DFT results

[LAK on r2SCAN geometries] amorphous InGaZnO4 of low density (4.75 g/cm³), In atom (bonded to 4 O; 3.83 Å from the defect) at an O vacancy holding one H (charge +1; as H on metal; the missing O was bonded to 3 In; nearest metals In at 2.0 Å, In at 2.2 Å, In at 2.3 Å, Ga at 3.2 Å and Zn at 3.6 Å) (remark: such values missed their lab check, which had only other elements; a learned potential made the glass): C_Q (e²qQ/h) of ¹¹⁵In = -115 MHz